When TaPdCu in P-6m2 is calculated with EAM (force field), the K0 is 158 GPa.